Computed values

Task: estimate the DFT (r2SCAN) result for Ba4La2RuSbO12 (C2/m) (at 300 K).
Answer: phonon frequency below which 50% of the heat is carried 67 cm-1 and phonon frequency below which 90% of the heat is carried 244 cm-1